With r²SCAN on HSE06 geometries, we obtain for Be on B's site next to Mg on B's site in BN [F-43m] (charge -1, spin 1/2, about Cs symmetry, nucleus: N with 3 B at 1.53 to 1.54 Å and 1 Be at 1.67 Å, 2.42 Å from the atom with the most spin) (remark: in a test radical the isotropic part was over 25% off the all-electron value) an isotropic ¹⁴N hyperfine coupling a of 13.9 MHz and an axial ¹⁴N hyperfine coupling b (A∥ = a + 2b) of 7.59 MHz. Calculations on the transition state of the gas-phase ligand exchange Cu(P(CH3)3)(acac) + AlCl3 → Cu(P(CH3)3)Cl + Al(acac)Cl2 (singlet path; acac: acetylacetonate) with ωB97X-D3(BJ) yield a Al-O distance (forming bond) of 1.82 Å and a Al-O Mayer bond order (forming bond) of 0.96.